{"formula": "AgCu2I2Br2", "sg": "Cmm2", "xc": "DFT (r2SCAN)", "cell volume per atom [Å^3/atom]": 29.7}
{"formula": "Pt2AuCu", "sg": "R-3m", "xc": "PET-OMAD-S (machine-learned potential)", "cell volume per atom [Å^3/atom]": 14.7}
{"formula": "VNbO4", "sg": "Pbcn", "xc": "DFT (PBEsol)", "cell volume per atom [Å^3/atom]": 10.6}
{"formula": "TiRuIr2O8", "sg": "Imm2", "xc": "DFT (r2SCAN)", "cell volume per atom [Å^3/atom]": 10.6}
{"formula": "AgGaSTe", "sg": "Cc", "xc": "DFT (r2SCAN)", "cell volume per atom [Å^3/atom]": 25.8}
{"formula": "Nb4Co3Ni5", "sg": "Amm2", "xc": "DFT (PBEsol)", "cell volume per atom [Å^3/atom]": 12.4}
{"formula": "W2Cu3Pt9Ni2", "sg": "Fmm2", "xc": "DFT (PBEsol)", "cell volume per atom [Å^3/atom]": 13.9}
{"formula": "MgAs2", "sg": "Cmce", "xc": "DFT (PBEsol)", "cell volume per atom [Å^3/atom]": 21.3}
{"formula": "Cs3KNa2As2", "sg": "C2/m", "xc": "DFT (PBEsol)", "cell volume per atom [Å^3/atom]": 41.7}
{"formula": "K2Mg2AsBi", "sg": "P4mm", "xc": "DFT (r2SCAN)", "cell volume per atom [Å^3/atom]": 30.1}
{"formula": "UCu2P2", "sg": "P-3m1", "xc": "DFT (PBEsol)", "cell volume per atom [Å^3/atom]": 16.2}
{"formula": "Sr2Zn3O5", "sg": "Immm", "xc": "rigid-ion Morse (force field)", "cell volume per atom [Å^3/atom]": 12.8}